Calculated properties

MoVC₂ (space group No. 164) by hybrid DFT (HSE06) → calculated energy gap 0.0 eV